Simulation summary

crystal  symmetry  system  functional  remark  mean electron mass [electron masses]  measured
cubic Ca6HfS8  No. 225  +1.5% uniaxial strain along [111]  HSE06  -  0.55  -
trigonal NaCaYF6  No. 143  -  PBEsol  -  0.57  -
higher manganese silicide Mn4Si7  -  -1.6% uniaxial strain along [001]  LAK  -  1.80  -
orthorhombic SnO  No. 31  +6.75% shear strain between [100] and [001]  r2SCAN+rVV10  -  0.35  -
tetragonal Rb2TeCl4Br2  No. 139  -  LDA  -  0.54  -
SiO2  P212121  +0.5% biaxial strain in the (001) plane  PBEsol  -  0.55  SiO2 (amorphous): electron mass 0.5 m_e (film, tunnelling effective mass, thermally grown thin oxide, Fowler-Nordheim tunnelling)
CsBi2NbSe6  C2/m  -  r²SCAN  doubtful  1.04  -
trigonal RbAgSiF6  No. 149  -  LDA  -  0.63  -
Pb4GeS5  I4  -  PBEsol  -  0.36  -
triclinic Cu2ZnCdGa2S6  No. 1  -1.2% biaxial strain in the (001) plane  LDA  -  0.13  -
orthorhombic GeH3Cl  No. 36  +1% biaxial strain in the (001) plane  HSE06+D3  -  0.58  -
rhombohedral BaGa2B2O7  No. 155  -  TM  -  0.56  -